{"formula": "tetragonal BaSrCuO2Se", "sg": "I4/mmm", "xc": "MS0", "density of electronic states g(E) within roughly 0.4 eV on either side of the Fermi level [states/eV per atom]": 0.270}